Calculated properties

According to r²SCAN+rVV10, RbSrBi (space group Pnma) has a net magnetic moment μ of 0.00 μB per atom. At the r²SCAN level, La3Y3Ir2 (space group P21/m) shows a net magnetic moment μ of 0.13 μB per atom.